DFT results

## TiV3Co4Si4 (Pm)
PET-OMat-S (machine-learned potential) results
volume: 12 Å³ per atom

## ordered Ge0.5Si0.5C (P-6m2)
vdW-DF-cx results
volume: 15 Å³ per atom